DFT results

[vdW-DF3-opt2] BaCa₃S₄ (Cmmm), P1̄ configuration (remark: doubtful: it includes the strain energy of another functional's geometry): E − E(Cmmm ordering) = 0.121 meV/atom
[RPA@r2SCAN] Ti₃Mo₅ (P4/mmm): heat of formation = -0.08 eV per atom
[HSE] delafossite LaCuO2 (R-3m), +0.8% biaxial strain in the (10-10) plane: theoretical minimum direct band gap = 3.988 eV, strain energy per atom = 1.399 meV/atom, mean in-plane normal stress in the tension-positive convention = 1.544 GPa
[PET-OMat-S+D3(BJ) (machine-learned potential)] As₄Te₂S (R3̄m) (remark: doubtful: it relaxed to a cell whose proportions differ from the given one's by over 8%): minimum optical phonon frequency ω_min at the Γ point (imaginary modes negative) = 49.55 1/cm
[GGA-PBEsol] MgCuAgI₄ (Aem2): electron effective mass m* = 0.22 m_0
[HSE] Cu₅RuAl₆ (Cmmm) (remark: without LO-TO splitting): highest optical phonon frequency at Γ = 367 1/cm
[r²SCAN] Cs₂NiBrCl₅ (I4mm), -1.2% equibiaxial strain in (001): strain energy per atom = 0.837 meV/atom, mean in-plane normal stress in the tension-positive convention = -0.266 GPa
[r²SCAN] Co21Ga2B6 (Fm-3m): a-axis length = 10.39 Å, volumetric mass density = 8.526 g cm⁻³, average nearest-neighbor distance ⟨dNN⟩ = 2.104 Å, shortest bond length from B to its first coordination sphere = 2.046 Å, longest B–X distance (X = first-shell neighbor) = 2.093 Å
[GW (G0W0@PBEsol)] Ga₂SeS (R3m): theoretical minimum direct band gap = 2.239 eV
[r²SCAN] Fe3Co3Pt2 (Fmmm), -2.25% biaxial strain in the (010) plane, other dimensions held (remark: doubtful: it relaxed to a cell whose proportions differ from the given one's by over 8%): DOS within ~0.2 eV of EF = 0.646 states/eV per atom, spin polarization near EF = -62.80 %, highest spin magnetic moment among all atomic sites = 3.164 Bohr magnetons, strain energy per atom = 19.66 meV/atom, mean in-plane normal stress in the tension-positive convention = -11.82 GPa
[HSE] AgCd₂InS₄ (I4̄2m): theoretical minimum direct band gap = 1.785 eV
[GGA-PBEsol] Sr₂Ti₃O₈ (C2/m) (remark: doubtful): electron effective mass m* = 2.08 m_0
[PET-OMAD-S (machine-learned potential)] V₃Al (P4/mmm): ΔE (vs. P63/mmc phase) = -37.04 meV/atom
[HSE] Cs3Rb2AuSbP (R3m): theoretical minimum direct band gap = 1.887 eV, harmonic average of the effective mass of holes over crystal directions = 1.017 m_0
[r²SCAN] NiAgPt₅ (R3m): volumetric mass density = 18.08 g cm⁻³, average nearest-neighbor distance ⟨dNN⟩ = 2.694 Å, a-axis length = 2.759 Å, cell length c = 47.75 Å, ⟨dNN⟩ (Pt site, 12-fold coordination) = 2.781 Å
[DD-r2SCANH] CsZnInCl6 (P312): theoretical energy band gap = 7.12 eV